C12H24Br2N6S3Zn (space group R3) by r²SCAN+rVV10 -> mean Bader charge on nitrogen atoms -1.30 e, mean Bader charge on hydrogen atoms 0.22 e, mean Bader charge on zinc atoms 0.97 e, mean Bader charge on carbon atoms 0.31 e, mean Bader charge on sulfur atoms -0.23 e, mean Bader charge on bromine atoms -0.70 e